With r2SCAN+rVV10 with HSE06 band edges, we obtain for O on Br's site in Mg2BrCl3 [R-3m] (in the growth that favours it most) a formation energy with Fermi level in mid gap of 1.50 eV.